optB88-vdW gives kotulskite (PdTe) in P63/mmc ([1-100], [0001] shear strain component = +1.5%) a density of states within about 0.2 eV of the Fermi level of 0.524 states/eV per atom, a mean Fermi velocity of 5.585 10⁵ m/s, an energy relative to the unstrained cell of 0.307 meV/atom and a shear stress of 0.308 GPa.
HSE06 hybrid DFT gives tetragonal BaGe2As2 in P42mc ([001], [100] shear strain component = +1.5%) a mean distance to the nearest neighbour of 2.623 Å, a shortest distance from Ge to its first shell of neighbours of 2.420 Å and a longest distance from Ge to its first shell of neighbours of 2.591 Å.
MACE-MPA-0 (machine-learned potential) gives rhombohedral AuBa2O2I in R-3m a lowest optical phonon at the zone centre (negative if imaginary) of 36.05 cm⁻¹.
r²SCAN+D3(BJ) predicts that monoclinic BiSc2SbS6 in Cm (at the lattice parameters of Sc2BiSbSe6) has a hole mass (harmonic mean over directions) of 0.800 m_e.
B3LYP gives tetragonal Li2Sr2STeF2 in P4mm an onset of strong absorption (10 per μm) of 5.127 eV, a reflectance at 589 nm of 11.58 %, a refractive index at 589 nm of 2.031, an extinction coefficient at 589 nm of 0.000, a refractive index at 193 nm of 2.769 and an extinction coefficient at 193 nm of 1.624.
DFT (PBEsol) predicts that AgTmS2 in R-3m has a density of 7.183 g/cm³, a mean distance to the nearest neighbour of 2.705 Å, a lattice constant a of 3.965 Å, a lattice constant c of 17.37 Å and a mean distance from the Ag site to its 6 nearest neighbours of 2.714 Å.
r2SCAN meta-GGA predicts that monoclinic SmHO2 in P21/m has a volume of 12.0 Å³/atom.
DFT (PBEsol) predicts that monoclinic cadmium ruthenium oxide (Cd2Ru3O8) in C2/m (remark: without LO-TO splitting) has a highest zone-center phonon of 712 cm-1.